Crystal, System, Functional, Remark, Result
MoO₂(CH₃)Br(a) → MoO₂Br(a) + CH₃(a) on the molybdenum (321) surface, -, RPBE//rev-vdW-DF2, this method puts whole depositions too far uphill, "surface reaction energy ΔE, each adsorbate in its own cell -0.85 eV"
bare Ru(0001) slab, "reaction HfCl4 → HfCl3* + Cl* at a full inhibitor layer of (dimethylamino)trimethylsilane (bound by SiMe3(NMe2) → SiC5H14N* + ½ H2; 1.9 per nm²), 1.57 nm² of surface per supercell", r2SCAN+rVV10, "not checked against measurements; the inhibitors move aside, over an unknown barrier", "reaction energy to the adsorbed products, relative to the separated reactants -1.84 eV"